We ran r²SCAN+rVV10 on Ag3SeBr in R3m and found that its net moment is 0.00 μB/atom. When B1 TbSb is calculated with r2SCAN meta-GGA (remark: 4f moments left out), the net moment is 0.00 μB/atom. When Na5MgSnSb in P-6m2 is calculated with r²SCAN+rVV10, the net moment is 0.00 μB/atom. When Na2RhH3 in Immm is calculated with r2SCAN meta-GGA, the net moment is 0.00 μB/atom. We ran r2SCAN meta-GGA on NiCN2 in P63/mmc and found that its net moment is 0.00 μB/atom. We ran r²SCAN+rVV10 on K3Nb(O2)4 in I-42m and found that its net moment is 0.00 μB/atom.